First-principles data

With HSE06 hybrid DFT, we obtain for SnNb2MoS8 (P3m1) a density of states N(E) averaged over approximately EF ± 0.4 eV of 0.148 states/eV per atom, a spin polarization around the Fermi energy of -64.39 % and a largest local spin magnetic moment μ_spin of 0.596 μB.

Calculations on V₈Rh (I4/mmm) with HSE06 hybrid DFT yield a density of states N(E) averaged over approximately EF ± 0.4 eV of 0.864 states/eV per atom.

Calculations on Hf replacing Nb in CuAu-type NbIr (1/16 substitution) with r²SCAN-L yield a density of states N(E) averaged over approximately EF ± 0.4 eV of 0.829 states/eV per atom.

Calculations on Ba₃Fe₂InO₉ (P3̄m1) with AM05 yield a density of states N(E) averaged over approximately EF ± 0.4 eV of 0.235 states/eV per atom, a spin polarization around the Fermi energy of 0.33 % and a largest local spin magnetic moment μ_spin of 2.774 μB.

Calculations on Ti replacing vanadium (site 4 of 4) in V₁₅Rh (Pm3̄m) (1/30 substitution) with r²SCAN+SOC yield a density of states N(E) averaged over approximately EF ± 0.4 eV of 1.390 states/eV per atom.

Calculations on Na replacing Mo in molybdenum monophosphide (P3m1) (1/18 substitution) with r²SCAN+SOC yield a density of states N(E) averaged over approximately EF ± 0.4 eV of 0.374 states/eV per atom.

With DFT (PBEsol), we obtain for Nb₂WVS₈ (Pmm2) a density of states N(E) averaged over approximately EF ± 0.4 eV of 0.591 states/eV per atom.

Calculations on Pd3In7 (Im-3m) with rev-vdW-DF2 yield a density of states N(E) averaged over approximately EF ± 0.4 eV of 0.232 states/eV per atom.

Calculations on In replacing Zn (6-fold site) in Ti₃Zn₃N (Fd3̄m) (1/12 substitution) with HSE06 hybrid DFT yield a density of states N(E) averaged over approximately EF ± 0.4 eV of 0.488 states/eV per atom.

Calculations on a neutral missing Ca atom (site 2 of 2) in Ca₄LaSe₅ (I4/mmm) (supercell size: 30 atoms) with DFT (PBEsol) yield a density of states N(E) averaged over approximately EF ± 0.4 eV of 0.092 states/eV per atom.

With r2SCAN meta-GGA, we obtain for Li substituting for Cu in TaIrCu4 (F-43m) (1 in 16) a density of states N(E) averaged over approximately EF ± 0.4 eV of 0.301 states/eV per atom.

With r²SCAN+rVV10, we obtain for a neutral missing Se atom (site 8 of 8) in TaWMo₂Se₈ (Cm) (supercell size: 24 atoms) a density of states N(E) averaged over approximately EF ± 0.4 eV of 0.183 states/eV per atom.

With DFT-LDA, we obtain for HfTa2Si2 (P4/mbm) a density of states N(E) averaged over approximately EF ± 0.4 eV of 0.308 states/eV per atom.

Calculations on vanadium at a substitutional site in nickel (1/27 substitution) with DFT (PBEsol) (remark: doubtful) yield a density of states N(E) averaged over approximately EF ± 0.4 eV of 1.448 states/eV per atom and a total magnetic moment per cell of 12.62 μB.

With r2SCAN meta-GGA, we obtain for Cd substituting for Mg in Ca2MgCu4 (I4/mcm) (1 in 4) a density of states N(E) averaged over approximately EF ± 0.4 eV of 0.443 states/eV per atom.

With r²SCAN+SOC, we obtain for Si substituting for Sb (next to 4 Sb and 6 Zr) in Zr3Sb4 (I4/mmm) (5% Si) a density of states N(E) averaged over approximately EF ± 0.4 eV of 0.470 states/eV per atom.